First-principles data

Task: estimate the r2SCAN ΔSCF on r2SCAN+rVV10 geometries result for a Hf atom (bonded to 3 N and 5 C, and to 2 O of the surface) of intact adsorbed HfCp(NMe2)3 on bare monoclinic HfO2(001) (coverage 0.95 per nm²) (remark: its lab check passed, but had no case like this; the surface is metastable, as it has a lower form; partly dissociated, with a bond stretched by over 18%; a bond of the surface opens; less sure for a transition metal in a compound).
Answer: core-level Hf 4f7/2 binding-energy shift (relative to the substrate's own line) -0.76 eV, initial-state part of the Hf 4f7/2 shift (relative to the substrate's own line) -0.50 eV and final-state (screening) part of the Hf 4f7/2 shift (relative to the substrate's own line) -0.26 eV